SrAs2S4 in No. 1; MACE-MPA-0 (machine-learned potential); V/N: 27.4 Å³ per atom
CaY2Rh9 in C2/m; r2SCAN; density of states within about 0.4 eV of the Fermi energy: 0.952 states/eV per atom